Computed values

With HSE12, we obtain for monoclinic GaAlBNAs2 [Cm] (remark: doubtful: the cell and its end members may not have kept one structure) an enthalpy of mixing ΔH_mix from the P3m1 end members GaB2NAs2 and GaAl2NAs2 of 96.20 meV per atom. Calculations on monoclinic Ga2AlB3N2As4 [Cm] with GGA-PBEsol yield an enthalpy of mixing ΔH_mix from the P3m1 end members GaB2NAs2 and GaAl2NAs2 of 98.04 meV per atom.